| Compound | Case | Method | Minimum adsorbate–surface Rh–Al distance [Å] | Longest Rh–C bond in the adsorbed species [Å] | Internal C-C bond length of the adsorbate [Å] |
|---|---|---|---|---|---|
| Rh(C2H4)2 on the Al-precovered (11.9 atoms nm⁻²), Al/Rh-terminated RhAl(110) surface | 1.01 nm² cell | rev-vdW-DF2 | 2.44 | 2.29 | 1.39 |